Simulation summary

r2SCAN+rVV10 run on La2NiRuO6 (lanthanum nickel ruthenium oxide) in #14, Sb-for-Ni substitution, on 1 of 4 sublattice sites finished: substitution energy = 0.78 eV